Computed values

compound & space group & system & theory & remark & result \\
\hline
tetragonal Mn2ErSi2 & I4/mmm & - & r2SCAN & - & calculated band gap 0.00 eV \\
FeCo2 & C2/m & (110) surface, 6.8 Å film & PBEsol & - & work function 4.71 eV \\
cubic PtRh7 & Fm-3m & platinum-site zinc, 1 out of 4 & HSE06 & - & density of states within about 0.4 eV of the Fermi level 0.908 states/eV per atom \\
Ba2LaO3 & - & (001) film, about 12 Å thick (on the ordered crystal's own axes) & r2SCAN & - & work function 2.67 eV \\
monoclinic CdAl11Ni4Pt6Co2 & Cm & - & PBEsol & not the ground state & density of states within about 0.4 eV of the Fermi level 0.438 states/eV per atom; spin polarisation near the Fermi level -9.46 %; largest spin moment on one atom 0.833 μB \\
monoclinic TiCoScSi2 & C2/m & neutral titanium-on-silicon antisite defect (3-fold site), 30-atom host supercell, chemical potentials taken from the elemental phases & HSE06 & doubtful: it includes the strain energy of another functional's geometry & defect formation energy 2.61 eV \\
trigonal Sn2ZrSc3N2 & P3m1 & zirconium-site molybdenum, 1 out of 4 & HSE06 & - & substitution energy 2.46 eV \\
hexagonal Ru6YAs4 & P-6m2 & arsenic-site lead (9-fold site), 1 out of 12 & r²SCAN+SOC & - & density of states within about 0.4 eV of the Fermi level 0.566 states/eV per atom \\
trigonal PtHfSe2Te2 & P-3m1 & neutral selenium-on-hafnium antisite defect, 24-atom host supercell, chemical potentials taken from the elemental phases & rVV10 & - & defect formation energy 3.38 eV \\
monoclinic AlAg3 & C2/c & (001)-oriented surface, 11.7 Å thin film & r²SCAN+D3(BJ) & - & work function 4.65 eV \\
YGa6 & P4/nbm & (101) surface, 4.6 Å film & HSE06 & doubtful & density of states within about 0.2 eV of the Fermi level 0.492 states/eV per atom \\
monoclinic Ga6InAs7 & Cm & - & r2SCAN & - & lattice constant a 7.016 Å; lattice constant b 4.053 Å; lattice constant c 23.31 Å \\